DFT results

Crystal & System & Functional & Remark & Result \\
\hline
α-cristobalite SiO2(101) with 4.9 single silanols per nm² & band of the Si-O stretch of OH bonded to Hf and Si (mixed with the motion of the slab's own bonds; one mode per cell) at the reacting site before the step Hf-O-H* + SiCl4 → Hf-O-SiCl3* + HCl (earlier: HfCl4 binds at O-H and loses Cl as HCl, then H2O replaces the grafted group's Cl with OH, releasing HCl (three times)), 1.6 nm² cell & rev-vdW-DF2 & not checked against measurements & infrared intensity (per cell, field normal to the surface) 20 km/mol \\
H/Si(001)-(2×1) (fully covered apart from the reacting sites) & band of the symmetric Si-H stretch of SiH2 bonded to Cl and Si (one mode per cell) at the reacting site after the step SiH2Cl2(g) → SiH2Cl* + Cl* (at the two atoms of one dimer (bare Si and bare Si)), 2.4 nm² cell & r²SCAN+rVV10 & not checked against measurements; this method's intensities are noisy on Si and Ge, and weak ones by twofold or more; the product may have lower forms & infrared intensity (per cell, field normal to the surface) 4.0 km/mol \\
AlN(10-10), with one F on each top Al and one H on each top N & band of the N-H stretch of weakly hydrogen-bonded NH bonded to three Al (6 modes per cell), 0.9 nm² cell & rev-vdW-DF2 & not checked against measurements & infrared intensity (per cell, field normal to the surface) 130 km/mol \\
hydroxylated monoclinic HfO2(-111), with 2.3 terminal OH and 2.3 bridging OH per nm² & band of the torsion of OH bonded to Hf (mixed with the motion of the slab's own bonds; one mode per cell) at the reacting site before the step O-H* + WF6 → O-WF5* + HF, 1.3 nm² cell & DFT-PBEsol & not checked against measurements; less sure, as it couples to atoms that were held; rough, from few k-points & infrared intensity (per cell, summed over both in-plane directions) 200 km/mol \\
pristine β-Si$_3$N$_4$(0001) & band of the C-H stretch of CH3 bonded to N (the highest in wavenumber of 3 such; one mode per cell) at the reacting site after the step Hf(NEtMe)4 → Hf(NEtMe)3* + NEtMe*, 1.5 nm² cell & r²SCAN+rVV10 & not checked against measurements; the product may have lower forms & infrared intensity (per cell, field normal to the surface) 0.5 km/mol \\
clean Si0.25Ge0.75(001)-2×1 & band of the antisymmetric deformation of SiH3 bonded to Si (2 modes per cell) at the reacting site after the step SiH4(g) → SiH3* + H* (at the two atoms of one dimer (bare Si and bare Si)), 2.5 nm² cell & DFT-PBEsol & not checked against measurements; the product may have lower forms & infrared intensity (per cell, field normal to the surface) 2.7 km/mol \\
diamond(111), with one H on each top C atom & band of the C-H stretch of CH bonded to three C (one mode per cell) at the reacting site before the step C-H* + HfCl4 → C-HfCl3* + HCl, 0.9 nm² cell & rev-vdW-DF2 & not checked against measurements & infrared intensity (per cell, field normal to the surface) 13 km/mol \\
GaN(0001) surface with 75% of the surface Ga sites terminated by OH and 25% by H$_2$O & band of the torsion of OH bonded to Ga (mixed with the Ga-O stretch of OH2 bonded to Ga; the 3rd highest in wavenumber of 4 such; 2 modes per cell), 1.0 nm² cell & DFT-PBEsol & not checked against measurements; the slab has an unscreened polarization field & infrared intensity (per cell, field normal to the surface) 4.0 km/mol \\